Q: What does DLPNO-CCSD(T)/CBS//B3LYP-D4 plus ωB97M-V/SMD solvation give for the aqueous cleavage of the Si-O bond of SiF3-OSiH3 (a cluster model of SiO2) by NH3 (3 further explicit waters, etchant at 1 mol/L, associative path) (remark: this method missed its lab check)?
A: The Gibbs energy of the reactant complex relative to the separated reactants (25 °C) is 35.0 kJ/mol, the Gibbs energy of the first intermediate relative to the separated reactants (adduct, 25 °C) is 20.3 kJ/mol, the Gibbs energy of the second transition state relative to the separated reactants (Si-N forms, 25 °C) is 43.8 kJ/mol, the Gibbs energy of the second intermediate relative to the separated reactants (adduct, 25 °C) is 0.0 kJ/mol, the Gibbs energy of the third transition state relative to the separated reactants (2 H transfers, 25 °C) is 33.4 kJ/mol and the Gibbs energy of the third intermediate relative to the separated reactants (adduct, 25 °C) is 22.2 kJ/mol.

Task: estimate the PBE0-D3(BJ)/SMD//B3LYP-D4 result for the aqueous cleavage of the As-O bond of As(OH)2-OAs(OH)2 (a cluster model of the native oxide of a III-V compound of As) by OH⁻ (3 further explicit waters, etchant at 1 mol/L, associative path) (remark: this method missed its lab check).
Answer: Gibbs energy of the reactant complex relative to the separated reactants (25 °C) -14.4 kJ/mol, Gibbs energy of the first transition state relative to the separated reactants (As-O forms, 25 °C) 36.5 kJ/mol, Gibbs energy of the intermediate relative to the separated reactants (adduct, 25 °C) 30.0 kJ/mol, Gibbs energy of the second transition state relative to the separated reactants (As-O breaks, 25 °C) 46.6 kJ/mol and Gibbs energy of the product complex relative to the separated reactants (25 °C) -14.6 kJ/mol

Task: estimate the ωB97M-V/SMD//B3LYP-D4 result for the aqueous cleavage of the Si-O bond of SiF-O at a corner of the cage Si4O6, whose other corners bear H (a cluster model of SiO2) by H3PO4 (associative pathway, 3 additional explicit waters, etchant concentration 1 mol/L) (remark: this method missed its lab check).
Answer: Gibbs energy of the reactant complex relative to the separated reactants (25 °C) 29.3 kJ/mol, Gibbs energy of the first transition state relative to the separated reactants (Si-O forms, 25 °C) 35.2 kJ/mol, Gibbs energy of the first intermediate relative to the separated reactants (adduct, 25 °C) 25.7 kJ/mol, Gibbs energy of the second transition state relative to the separated reactants (Si-O forms, 25 °C) 36.3 kJ/mol, Gibbs energy of the second intermediate relative to the separated reactants (adduct, 25 °C) 11.6 kJ/mol and Gibbs energy of the third intermediate relative to the separated reactants (adduct, 25 °C) 21.8 kJ/mol

Q: What does r2SCAN-D4/SMD//B3LYP-D4 give for the aqueous cleavage of the Ge-Ge bond of GeH(OH)2-GeH3 (a cluster model of germanium) by OH⁻ (3 further explicit waters, etchant at 1 mol/L, associative path) (remark: this method missed its lab check)?
A: The Gibbs energy of the reactant complex relative to the separated reactants (25 °C) is 9.3 kJ/mol, the Gibbs energy of the first transition state relative to the separated reactants (Ge-O forms, 25 °C) is 31.5 kJ/mol, the Gibbs energy of the first intermediate relative to the separated reactants (adduct, 25 °C) is 23.6 kJ/mol, the Gibbs energy of the second transition state relative to the separated reactants (Ge-Ge breaks, 25 °C) is 61.9 kJ/mol, the Gibbs energy of the second intermediate relative to the separated reactants (with the bond broken and a new group on the center, 25 °C) is 45.1 kJ/mol and the Gibbs energy of the third transition state relative to the separated reactants (H transfer, 25 °C) is 57.7 kJ/mol.

Q: What does r2SCAN-D4/SMD//B3LYP-D4 give for the aqueous cleavage of the Si-N bond of SiH(NH2)2-NHSiH3 (a cluster model of hydrogen-rich nitride or polysilazane) by HF (3 further explicit waters, etchant at 1 mol/L, associative path) (remark: this method missed its lab check)?
A: The Gibbs energy of the reactant complex relative to the separated reactants (25 °C) is 3.2 kJ/mol, the Gibbs energy of the first transition state relative to the separated reactants (Si-F forms, 25 °C) is 10.5 kJ/mol, the Gibbs energy of the first intermediate relative to the separated reactants (adduct, 25 °C) is -52.6 kJ/mol, the Gibbs energy of the second intermediate relative to the separated reactants (adduct, 25 °C) is -12.0 kJ/mol, the Gibbs energy of the third transition state relative to the separated reactants (Si-O forms and H transfer, 25 °C) is 5.1 kJ/mol and the Gibbs energy of the third intermediate relative to the separated reactants (adduct, 25 °C) is -68.4 kJ/mol.

Task: estimate the r2SCAN-D4/SMD//B3LYP-D4 result for Ge-Ge bond cleavage in Ge(GeH3)(OH)2-GeH3 (a cluster model of germanium) by H2F3⁻ in aqueous solution (associative pathway, 3 additional explicit waters, etchant concentration 1 mol/L) (remark: this method missed its lab check).
Answer: Gibbs energy of the reactant complex relative to the separated reactants (25 °C) 13.3 kJ/mol, Gibbs energy of the first transition state relative to the separated reactants (Ge-F forms, 25 °C) 45.3 kJ/mol, Gibbs energy of the first intermediate relative to the separated reactants (adduct, 25 °C) 36.6 kJ/mol, Gibbs energy of the second transition state relative to the separated reactants (Ge-Ge breaks, 25 °C) 108.3 kJ/mol, Gibbs energy of the second intermediate relative to the separated reactants (with the bond broken and a new group on the center, 25 °C) 100.0 kJ/mol and Gibbs energy of the third transition state relative to the separated reactants (2 H transfers, 25 °C) 96.5 kJ/mol

Task: estimate the ωB97M-V/C-PCM//B3LYP-D4 result for the aqueous cleavage of the Si-H bond of Si(SiH3)3-H (a cluster model of silicon) by HF with acetic acid (direct mechanism with no adduct intermediate, 3 additional explicit waters, preformed etchant complex at 1 mol/L) (remark: this method missed its lab check).
Answer: Gibbs energy of the reactant complex relative to the separated reactants (25 °C) 33.5 kJ/mol, Gibbs energy of the transition state relative to the separated reactants (Si-F forms, Si-H breaks and 5 H transfers, 25 °C) 99.5 kJ/mol and Gibbs energy of the product complex relative to the separated reactants (25 °C) -18.7 kJ/mol

Q: What does ωB97M-V/C-PCM//B3LYP-D4 give for the hydrolysis in liquid water of the Si–C linkage of a SiF3-CH3 cluster representing a low-dielectric-constant organosilicate (1 further explicit water, in pure water, associative path) (remark: this method missed its lab check)?
A: The Gibbs energy of the reactant complex relative to the separated reactants (25 °C) is 23.3 kJ/mol, the Gibbs energy of the first transition state relative to the separated reactants (2 Si-O bonds form, 25 °C) is 66.7 kJ/mol, the Gibbs energy of the intermediate relative to the separated reactants (adduct, 25 °C) is 65.7 kJ/mol, the Gibbs energy of the second transition state relative to the separated reactants (Si-C breaks and H transfer, 25 °C) is 184.9 kJ/mol and the Gibbs energy of the product complex relative to the separated reactants (25 °C) is -65.6 kJ/mol.

Task: estimate the r2SCAN-D4/SMD//B3LYP-D4 result for the attack of aqueous H3PO4 on SiH(SiH3)2–H (molecular model of Si) with Si–H bond rupture (reactants plus 3 explicit H2O, etchant conc. 1 M, direct non-adduct route) (remark: this method missed its lab check).
Answer: Gibbs energy of the reactant complex relative to the separated reactants (25 °C) 30.6 kJ/mol, Gibbs energy of the transition state relative to the separated reactants (Si-O forms, Si-H breaks and 2 H transfers, 25 °C) 99.7 kJ/mol and Gibbs energy of the product complex relative to the separated reactants (25 °C) -26.6 kJ/mol

Q: What does r2SCAN-D4/SMD//B3LYP-D4 give for the aqueous cleavage of the Si-Si bond of SiH3-SiH3 (a cluster model of silicon) by acid hydrolysis with H3O⁺ (reactants plus 3 explicit H2O, etchant conc. 1 M, direct non-adduct route) (remark: this method missed its lab check; probably too high, as the hydronium must stay beside the bond)?
A: The Gibbs energy of the reactant complex relative to the separated reactants (25 °C) is 33.0 kJ/mol, the Gibbs energy of the transition state relative to the separated reactants (Si-O forms, Si-Si breaks and 2 H transfers, 25 °C) is 160.6 kJ/mol and the Gibbs energy of the product complex relative to the separated reactants (25 °C) is -26.4 kJ/mol.

Task: estimate the PBE0-D3(BJ)/SMD//B3LYP-D4 result for the aqueous cleavage of the Si-Si bond of SiH2(OH)-SiH2SiH3 (a cluster model of silicon) by HF (3 further explicit waters, etchant at 1 mol/L, associative path) (remark: this method missed its lab check).
Answer: Gibbs energy of the reactant complex relative to the separated reactants (25 °C) 17.7 kJ/mol, Gibbs energy of the first transition state relative to the separated reactants (Si-F forms and H transfer, 25 °C) 57.6 kJ/mol, Gibbs energy of the first intermediate relative to the separated reactants (adduct, 25 °C) 48.2 kJ/mol, Gibbs energy of the second transition state relative to the separated reactants (Si-Si breaks, 25 °C) 77.9 kJ/mol, Gibbs energy of the second intermediate relative to the separated reactants (with the bond broken and a new group on the center, 25 °C) 63.0 kJ/mol and Gibbs energy of the product complex relative to the separated reactants (25 °C) -74.8 kJ/mol

Task: estimate the ωB97M-V/C-PCM//B3LYP-D4 result for Si–H bond scission by HF2⁻(aq) in the SiGe model cluster Si(GeH3)(SiH3)(OH)–H (associative pathway, 3 additional explicit waters, etchant concentration 1 mol/L) (remark: this method missed its lab check).
Answer: Gibbs energy of the reactant complex relative to the separated reactants (25 °C) 22.4 kJ/mol, Gibbs energy of the first transition state relative to the separated reactants (Si-F forms, 25 °C) 47.5 kJ/mol, Gibbs energy of the intermediate relative to the separated reactants (adduct, 25 °C) 30.2 kJ/mol, Gibbs energy of the second transition state relative to the separated reactants (Si-H breaks and H transfer, 25 °C) 49.7 kJ/mol and Gibbs energy of the product complex relative to the separated reactants (25 °C) -60.0 kJ/mol

Q: What does LC-ωPBE-D3(BJ)/SMD//B3LYP-D4 give for H3PO4-mediated Si–N bond breaking with H3O⁺ participation in the Si(NHSiH3)2(OH)-NHSiH3 cluster model of SiN_x in aqueous media (3 additional explicit water molecules, 1 M preassociated etchant, associative pathway) (remark: this method missed its lab check)?
A: The Gibbs energy of the reactant complex relative to the separated reactants (25 °C) is 4.9 kJ/mol, the Gibbs energy of the first transition state relative to the separated reactants (Si-O forms, 25 °C) is 30.0 kJ/mol, the Gibbs energy of the first intermediate relative to the separated reactants (adduct, 25 °C) is 5.7 kJ/mol, the Gibbs energy of the second intermediate relative to the separated reactants (adduct, 25 °C) is -6.5 kJ/mol, the Gibbs energy of the second transition state relative to the separated reactants (H transfer, 25 °C) is -8.4 kJ/mol and the Gibbs energy of the third intermediate relative to the separated reactants (adduct, 25 °C) is -17.4 kJ/mol.

Task: estimate the ωB97M-V/SMD//B3LYP-D4 result for Si–Si bond breaking by F⁻ attack on Si(SiH3)2(OH)-SiH3 in water (cluster model for Si) (associative pathway, 4 additional explicit waters, etchant concentration 1 mol/L) (remark: this method missed its lab check).
Answer: Gibbs energy of the reactant complex relative to the separated reactants (25 °C) 18.4 kJ/mol, Gibbs energy of the first transition state relative to the separated reactants (Si-F forms, 25 °C) 46.1 kJ/mol, Gibbs energy of the intermediate relative to the separated reactants (adduct, 25 °C) 21.9 kJ/mol, Gibbs energy of the second transition state relative to the separated reactants (Si-Si breaks and H transfer, 25 °C) 64.5 kJ/mol and Gibbs energy of the product complex relative to the separated reactants (25 °C) -63.9 kJ/mol

Q: What does ωB97M-V/C-PCM//B3LYP-D4 give for the aqueous cleavage of the Sn-O bond of Sn(OH)3-OIn(OH)2(H2O) (a cluster model of an oxide of In, Ga, Zn or Sn, such as IGZO or ITO) by HCl (3 additional explicit water molecules, 1 M preassociated etchant, incoming ligand binds to the metal first) (remark: this method missed its lab check; includes the metal's uptake of water; the metal may hold too few waters; forms with a further bridge, which can be much lower, were left out)?
A: The Gibbs energy of the reactant complex relative to the separated reactants (25 °C) is -146.9 kJ/mol, the Gibbs energy of the first transition state relative to the separated reactants (Sn-Cl forms, 25 °C) is -124.9 kJ/mol, the Gibbs energy of the intermediate relative to the separated reactants (with the bond whole and a new group other than water on the metal, 25 °C) is -161.1 kJ/mol, the Gibbs energy of the second transition state relative to the separated reactants (Sn-O breaks, 25 °C) is -85.8 kJ/mol and the Gibbs energy of the product complex relative to the separated reactants (25 °C) is -106.6 kJ/mol.

Q: What does r2SCAN-D4/SMD//B3LYP-D4 give for the aqueous cleavage of the Ge-H bond of Ge(SiH3)F2-H (a cluster model of SiGe) by water (3 further explicit waters, in pure water, associative path) (remark: this method missed its lab check)?
A: The Gibbs energy of the reactant complex relative to the separated reactants (25 °C) is 16.6 kJ/mol, the Gibbs energy of the first transition state relative to the separated reactants (Ge-O forms and H transfer, 25 °C) is 54.7 kJ/mol, the Gibbs energy of the intermediate relative to the separated reactants (adduct, 25 °C) is 22.2 kJ/mol, the Gibbs energy of the second transition state relative to the separated reactants (Ge-H breaks and H transfer, 25 °C) is 88.9 kJ/mol and the Gibbs energy of the product complex relative to the separated reactants (25 °C) is -7.3 kJ/mol.